At the rev-vdW-DF2 level, the band of the symmetric Mo-C stretch of CH3 bonded to three Mo (one mode per cell) at the reacting site after the step InMe3 → InMe2* + Me* on bare Mo(110) surface (A_cell = 1.1 nm²) (remark: the product may have lower forms) shows an avg. bond length (stretching bonds) of 2.333 angstrom.

At the r2SCAN+rVV10 level, the band of the C-C stretch of CH3 bonded to C (2 modes per cell) at the reacting site after the step ZnEt2 → ZnEt* + Et* on bare Ir(111) (1.0 nm² cell) (remark: the product may have lower forms) shows an avg. bond length (stretching bonds) of 1.519 angstrom.